First-principles data

At the r2SCAN+D3(BJ) level, a Sc atom occupying a Ta lattice site in ferroelectric lithium tantalate (1 in 14) shows a total spin magnetic moment of the cell of 2 Bohr magnetons and a maximum spin magnetic moment on a single atom of 0.521 Bohr magnetons. According to PBEsol, a neutral Zn vacancy (site 3 of 4) in Mg2CdZn4O7 (R3m, No. 160) (42-atom cell) (remark: doubtful: the moment doesn't fit the electron count, so bands are partly filled on this k-mesh) has a total spin magnetic moment of the cell of 1.75 Bohr magnetons and a maximum spin magnetic moment on a single atom of 0.316 Bohr magnetons. According to PBEsol, a neutral H vacancy (6-fold site) in Rb5H3Cl2 (C2/m, No. 12) (30-atom cell) has a total spin magnetic moment of the cell of 1 Bohr magnetons and a maximum spin magnetic moment on a single atom of 0.018 Bohr magnetons. At the TASK level, Fe substituting for Cu in delafossite CuAlO2 (R-3m) (14.3% Fe) shows a total spin magnetic moment of the cell of 3 Bohr magnetons and a maximum spin magnetic moment on a single atom of 3.156 Bohr magnetons. At the WC level, a neutral Al vacancy (site 2 of 2) in Y4Al2O9 (P21/c) (60-atom cell) shows a total spin magnetic moment of the cell of 3 Bohr magnetons and a maximum spin magnetic moment on a single atom of 0.607 Bohr magnetons. According to N12, a neutral Cd vacancy (site 6 of 6) in Cd6SSeTe4 (P3m1, No. 156) (36-atom cell) (remark: doubtful: the moment doesn't fit the electron count, so bands are partly filled on this k-mesh) has a total spin magnetic moment of the cell of 1.078 Bohr magnetons and a maximum spin magnetic moment on a single atom of 0.149 Bohr magnetons. According to r2SCAN+rVV10, a Ba atom occupying a K lattice site (12-fold site) in glaserite-type K3ScV2O8 (16.7% Ba) has a total spin magnetic moment of the cell of 1 Bohr magnetons and a maximum spin magnetic moment on a single atom of 0.274 Bohr magnetons. According to PBEsol, a N atom occupying an O lattice site (site 1 of 3) in Cd2Mn3O8 (C2/m, No. 12) (1 in 16) (remark: not the ground state) has a total spin magnetic moment of the cell of 17 Bohr magnetons and a maximum spin magnetic moment on a single atom of 2.550 Bohr magnetons.